LaAu2Zn3 (P6/mmm) by GGA-PBEsol -> incompressibility 104 GPa